HfVO4 (space group P2/c) | r2SCAN | density ρ 7.92 g cm⁻³ | E_hull (compound itself excluded from the hull) 25 meV per atom | crystal binding energy relative to isolated atoms 6.93 eV per atom
Y5Te4I (space group I4/m, no. 87) | r²SCAN+rVV10 | density ρ 6.06 g cm⁻³ | E_hull (compound itself excluded from the hull) 94 meV per atom | crystal binding energy relative to isolated atoms 4.72 eV per atom | D(E_F) 0.59 per eV per atom